First-principles data

Calculations on an O vacancy with added 2 H near the interface of SiO2 on the polar faces of 4H-SiC (d = 5.0 Å into a-SiO2 from interface 1, 4H-SiC(0001) Si face / a-SiO2) with HISS (remark: one site in one model; the passivant doesn't stay bonded at the defect; not checked against measurements) yield an Eb relative to 2 free H atoms (positive if bound), at fixed charge q = +2 of 5.72 eV, an Eb relative to 2 free H atoms (positive if bound), at fixed charge q = +1 of 4.58 eV and a binding energy (positive if bound) relative to 2 free H atoms (Fermi level at the VBM of 4H-SiC) of 5.72 eV.